First-principles data

r2SCAN+rVV10 run on wurtzite CdS in P63mc, Sn on S's site (remark: the spin is unsure) finished: number of unpaired spins in charge state +2 = 0.0, number of unpaired spins in charge state +1 = 3, number of unpaired spins in charge state 0 = 2, number of unpaired spins in charge state -1 = 1
r2SCAN run on FeSi-type RuSi in P213, interstitial Ta (remark: the spin is unsure; a lower state may be missing; the guest may have taken a host atom's site) finished: number of unpaired spins in charge state +3 = 0.0, number of unpaired spins in charge state +1 = 0.0, number of unpaired spins in charge state 0 = 1, Ta site-projected magnetic moment inside the PAW augmentation sphere, defect charge 0 = 0.01 Bohr magnetons
r2SCAN run on alpha-quartz germania, gallium substituting for germanium (Ga_Ge) (remark: the spin is unsure) finished: number of unpaired spins in charge state +3 = 2, number of unpaired spins in charge state 0 = 1, number of unpaired spins in charge state -1 = 0.0, Ga site-projected magnetic moment inside the PAW augmentation sphere, defect charge +3 = 0.00 Bohr magnetons
r2SCAN run on B-tantala, interstitial potassium atom (Kᵢ) (remark: a lower state may be missing) finished: number of unpaired spins in charge state +1 = 0.0, number of unpaired spins in charge state 0 = 1, K site-projected magnetic moment inside the PAW augmentation sphere, defect charge 0 = 0.01 Bohr magnetons
r2SCAN run on β-silicon nitride, carbon substituting for nitrogen (C_N), substitutional on Wyckoff letter c (multiplicity 2), silicon coordination number 3, mean neighbour distance 1.73 Å finished: number of unpaired spins in charge state +1 = 0.0, number of unpaired spins in charge state 0 = 1, number of unpaired spins in charge state -1 = 0.0, C site-projected magnetic moment inside the PAW augmentation sphere, defect charge 0 = 0.39 Bohr magnetons
r2SCAN run on zincblende Ge₀.₅Si₀.₅, rhodium substituting for silicon (Rh_Si) (remark: the spin is unsure) finished: number of unpaired spins in charge state +1 = 0.0, number of unpaired spins in charge state 0 = 1, number of unpaired spins in charge state -1 = 0.0, Rh site-projected magnetic moment inside the PAW augmentation sphere, defect charge 0 = 0.30 Bohr magnetons
r2SCAN run on CuAu-ordered GaAlAs2 in P-4m2, Ta on Al's site, an ordered alloy (remark: the spin is unsure) finished: number of unpaired spins in charge state +2 = 0.0, number of unpaired spins in charge state +1 = 1, number of unpaired spins in charge state 0 = 2, Ta site-projected magnetic moment inside the PAW augmentation sphere, defect charge +1 = 0.62 Bohr magnetons, Ta site-projected magnetic moment inside the PAW augmentation sphere, defect charge 0 = 1.16 Bohr magnetons
r2SCAN run on C-type yttria, beryllium substituting for yttrium (Be_Y), at the 8a Wyckoff position with 6 O nearest neighbours, average distance 2.28 Å finished: number of unpaired spins in charge state +3 = 0.0, number of unpaired spins in charge state +2 = 1, number of unpaired spins in charge state +1 = 0.0, number of unpaired spins in charge state 0 = 1, number of unpaired spins in charge state -1 = 0.0
r2SCAN run on GaAl7N8 in Cm, Ti on Al's site, an ordered alloy, on the 4b site with 4 N neighbours at a mean 1.89 Å (remark: the spin is unsure) finished: number of unpaired spins in charge state +1 = 0.0, number of unpaired spins in charge state 0 = 1, number of unpaired spins in charge state -1 = 2, Ti site-projected magnetic moment inside the PAW augmentation sphere, defect charge 0 = 0.84 Bohr magnetons, Ti site-projected magnetic moment inside the PAW augmentation sphere, defect charge -1 = 1.49 Bohr magnetons
r2SCAN run on ordered Hf₀.₅Zr₀.₅O₂ in #65, iron substituting for hafnium (Fe_Hf) finished: number of unpaired spins in charge state +1 = 3, number of unpaired spins in charge state 0 = 4, number of unpaired spins in charge state -1 = 5, number of unpaired spins in charge state -2 = 4, number of unpaired spins in charge state -3 = 3, Fe site-projected magnetic moment inside the PAW augmentation sphere, defect charge +1 = 2.68 Bohr magnetons
r2SCAN run on bixbyite indium(III) oxide, boron substituting for oxygen (B_O) finished: number of unpaired spins in charge state +5 = 0.0, number of unpaired spins in charge state +4 = 1, number of unpaired spins in charge state +3 = 0.0, B site-projected magnetic moment inside the PAW augmentation sphere, defect charge +4 = 0.00 Bohr magnetons
r2SCAN run on cubic aluminum phosphide, interstitial nitrogen atom (Nᵢ) (remark: the spin is unsure; a lower state may be missing) finished: number of unpaired spins in charge state +2 = 1, number of unpaired spins in charge state 0 = 1, number of unpaired spins in charge state -1 = 0.0, N site-projected magnetic moment inside the PAW augmentation sphere, defect charge +2 = 0.27 Bohr magnetons, N site-projected magnetic moment inside the PAW augmentation sphere, defect charge 0 = 0.10 Bohr magnetons
r2SCAN+rVV10 run on wurtzite CdSe in P63mc, interstitial Mo (remark: the spin is unsure; a lower state may be missing) finished: number of unpaired spins in charge state +3 = 3, number of unpaired spins in charge state +2 = 4, number of unpaired spins in charge state +1 = 5, Mo site-projected magnetic moment inside the PAW augmentation sphere, defect charge +3 = 2.61 Bohr magnetons, Mo site-projected magnetic moment inside the PAW augmentation sphere, defect charge +2 = 3.24 Bohr magnetons, Mo site-projected magnetic moment inside the PAW augmentation sphere, defect charge +1 = 3.74 Bohr magnetons
r2SCAN run on ferroelectric lithium tantalate in #161, magnesium substituting for tantalum (Mg_Ta) (remark: the spin is unsure) finished: number of unpaired spins in charge state +3 = 2, number of unpaired spins in charge state +1 = 0.0, number of unpaired spins in charge state 0 = 1, number of unpaired spins in charge state -1 = 0.0, number of unpaired spins in charge state -3 = 0.0
r2SCAN run on zincblende silicon carbide, interstitial chromium atom (Crᵢ) (remark: a lower state may be missing) finished: number of unpaired spins in charge state +3 = 3, number of unpaired spins in charge state +2 = 4, number of unpaired spins in charge state +1 = 5, Cr site-projected magnetic moment inside the PAW augmentation sphere, defect charge +3 = 1.83 Bohr magnetons, Cr site-projected magnetic moment inside the PAW augmentation sphere, defect charge +2 = 2.28 Bohr magnetons, Cr site-projected magnetic moment inside the PAW augmentation sphere, defect charge +1 = 2.62 Bohr magnetons
r2SCAN run on aluminum arsenide, ruthenium substituting for aluminum (Ru_Al) (remark: the spin is unsure) finished: number of unpaired spins in charge state +1 = 0.0, number of unpaired spins in charge state 0 = 1, Ru site-projected magnetic moment inside the PAW augmentation sphere, defect charge 0 = 0.62 Bohr magnetons